Computed values

| compound | system | method | remark | result |
|---|---|---|---|---|
| pristine Ru(0001) | reaction Ru(EtCp)(NC4H4) → Ru(EtCp)* + NC4H4* (Ru(EtCp)(NC4H4) = (ethylcyclopentadienyl)(pyrrolyl)ruthenium) at a full inhibitor layer of (dimethylamino)trimethylsilane (bound by SiMe3(NMe2) → SiC5H14N* + ½ H2; 1.9 per nm²), less one molecule per cell,, 1.57 nm² cell | r²SCAN+rVV10 | not checked against measurements; from a constrained structure, not a true saddle | ΔE$_{TS}$ (vs. separated reactants) -1.36 eV; surface reaction barrier starting from the adsorbed state 0.90 eV; increase in TS energy caused by the inhibitor, relative to the uninhibited surface, each at its best site 2.24 eV |
| amorphous Si3N4 with 4.3 NH2 and 4.3 NH per nm² | reaction N-H* + HfCl4 → N-HfCl3* + HCl at a full inhibitor layer of trichloro(propyl)silane (bound by Si(nPr)Cl3 + H* → SiC3H7Cl2* + HCl; 2.6 per nm²), 1.16 nm² cell | ωB97M-V//r²SCAN+rVV10 | not checked against measurements; an unconfirmed saddle; its edge-sharing tetrahedra may be unusually reactive; one patch of a glass that a learned potential made; the slab has a lower form | ΔE$_{TS}$ (vs. separated reactants) 1.31 eV; surface reaction barrier starting from the adsorbed state 2.09 eV; increase in TS energy caused by the inhibitor, relative to the uninhibited surface, each at its best site 2.64 eV |
| amorphous Al2O3 with 7.2 OH per nm² | reaction [C2H3O2]* + Mo(MeCp)(CO)2(NO) → [C2H3O2]Mo(MeCp)(CO)(NO)* + CO (Mo(MeCp)(CO)2(NO) = dicarbonyl(methylcyclopentadienyl)(nitrosyl)molybdenum) at a full inhibitor layer of acetic acid (bound by AcOH + OH* → C2H3O2* + H2O; 5.4 per nm²), 1.11 nm² cell | rev-vdW-DF2//r²SCAN+rVV10 | not checked against measurements; from a constrained structure, not a true saddle; one patch of a glass that a learned potential made; the reference layer relaxed to a lower form; the slab has a lower form | ΔE$_{TS}$ (vs. separated reactants) 1.09 eV; surface reaction barrier starting from the adsorbed state 1.62 eV |
| amorphous Ta$_{2}$O$_{5}$ surface with an OH density of 4.7 nm⁻² | reaction O-H* + MoO2Cl2 → O-MoO2Cl* + HCl at a full inhibitor layer of bis(dimethylamino)dimethylsilane (bound by SiMe2(NMe2)2 + H* → SiC4H12N* + C2H7N; 3.1 per nm²), 1.27 nm² cell | optB88-vdW//r²SCAN+rVV10 | not checked against measurements; an unconfirmed saddle; one patch of a glass that a learned potential made; the slab has a lower form | ΔE$_{TS}$ (vs. separated reactants) 0.53 eV; surface reaction barrier starting from the adsorbed state 1.45 eV; increase in TS energy caused by the inhibitor, relative to the uninhibited surface, each at its best site 1.78 eV |
| bare TiN(100) | reaction RuCp2 → C10H9Ru* + H* (by C-H scission, on the surface's metal atoms; RuCp2 = bis(cyclopentadienyl)ruthenium) at a full inhibitor layer of 3-hexyne (bound by hexyne → C6H9* + ½ H2; 2.8 per nm²), less one molecule per cell,, 1.78 nm² cell | optB88-vdW//r²SCAN+rVV10 | not checked against measurements | ΔE$_{TS}$ (vs. separated reactants) 0.69 eV; surface reaction barrier starting from the adsorbed state 1.73 eV; increase in TS energy caused by the inhibitor, relative to the uninhibited surface, each at its best site 0.02 eV; reaction energy with the products still adsorbed, referenced to the separated reactants 0.03 eV |
| pristine W(110) | reaction [S]* + AlMe2(OiPr) → Me* + [S]AlMe(OiPr)* (AlMe2(OiPr) = isopropoxodimethylaluminium) at a full inhibitor layer of butanethiol (bound by BuSH → C4H9* + S* + ½ H2; 2.7 per nm²), 1.48 nm² cell | r²SCAN+rVV10 | not checked against measurements; an unconfirmed saddle | ΔE$_{TS}$ (vs. separated reactants) 0.17 eV; surface reaction barrier starting from the adsorbed state 0.92 eV |
| amorphous SiO$_{2}$ surface with an OH density of 4.1 nm⁻² | reaction OH* + imidazole → N2C3H3* + H2O, 1.45 nm² cell | r²SCAN+rVV10 | this method missed its lab check on barriers; one patch of a glass that a learned potential made; the reference surface relaxed to a lower form; the slab has a lower form | ΔE$_{TS}$ (vs. separated reactants) 0.80 eV |
| pristine Mo(110) | reaction MoOCl4 → MoOCl3* + Cl* at a full inhibitor layer of butanal (bound by butanal → C4H7O* + ½ H2; 5.9 per nm²), 1.54 nm² cell | rev-vdW-DF2//r²SCAN+rVV10 | not checked against measurements; an unconfirmed saddle; the inhibitors move aside, over an unknown barrier | ΔE$_{TS}$ (vs. separated reactants) 0.42 eV |
| amorphous HfO2 with 6.7 OH per nm² | reaction O-H* + HfCl4 → O-HfCl3* + HCl at a full inhibitor layer of acetylacetone (enol) (bound by Hacac + OH* → C5H7O2* + H2O; 3.3 per nm²), 1.19 nm² cell | optB88-vdW//r²SCAN+rVV10 | not checked against measurements; one patch of a glass that a learned potential made; the top may be a constrained point on the way into the layer | ΔE$_{TS}$ (vs. separated reactants) 0.20 eV; increase in TS energy caused by the inhibitor, relative to the uninhibited surface, each at its best site 1.69 eV |
| non-crystalline Nb$_{2}$O$_{5}$ | reaction Nb-O + H2O → Nb-OH + H-O of one molecule with one Nb-O bond, at one 1.91 Å bond picked as typical, with the attacked Nb bonded to 5 O, and the leaving O to 2 Nb at an angle of 151° to the bond | r²SCAN on r²SCAN+rVV10 geometries | barely checked against measurements; a learned potential made the glass; other bonds change too; probably about 0.2 eV too low, to judge by coupled cluster on molecules; the search is unsure in glasses with a metal; the attacked bond doesn't fully break | transition-state energy relative to the gas-phase molecule and pristine glass 0.65 eV |
| pristine Ir(111) | reaction Ru(tmm)(CO)3 → Ru(tmm)(CO)2* + CO* (Ru(tmm)(CO)3 = tricarbonyl(trimethylenemethane)ruthenium), 1.02 nm² cell | rev-vdW-DF2//r²SCAN+rVV10 | r2SCAN+rVV10 missed its lab check on barriers | ΔE$_{TS}$ (vs. separated reactants) -2.54 eV |
| pristine Co(0001) | reaction Ru(tmm)(CO)3 → Ru(tmm)(CO)2* + CO* (Ru(tmm)(CO)3 = tricarbonyl(trimethylenemethane)ruthenium) at a full inhibitor layer of ethanol (bound by EtOH → C2H5O* + ½ H2; 5.4 per nm²), 1.47 nm² cell | rev-vdW-DF2//r²SCAN+rVV10 | not checked against measurements; from a constrained structure, not a true saddle; the inhibitors move aside, over an unknown barrier; the top may be a constrained point on the way into the layer | ΔE$_{TS}$ (vs. separated reactants) 1.64 eV; increase in TS energy caused by the inhibitor, relative to the uninhibited surface, each at its best site 4.04 eV |